First-principles data

When AlP (F-43m) with Se on 1.56% of the P sites (3.8×10²⁰ cm⁻³) (periodic array of neutral dopants, at the undoped r2SCAN lattice, no spin-orbit coupling) is calculated with LAK on r²SCAN geometries (remark: the same calculation in HSE06 missed its lab check), the calculated doping-induced change in the separation of the host-like conduction and valence band edges is -0.005 eV.